When Ga2Sb2Te5Se (P1) is calculated with HSE06, the volume is 34.4 Å³/atom. When Ti₄CN₃ (Cmmm, no. 65) (+0.8% uniaxial strain parallel to [010]) is calculated with PBEsol, the volume is 9.5 Å³/atom. We ran PBEsol on IrTl2AsO8 (Cmmm) and found that its volume is 12.4 Å³/atom. We ran PET-OMat-S (machine-learned potential) on SnMn₃ (P6₃/mmc, no. 194) and found that its volume is 13.1 Å³/atom.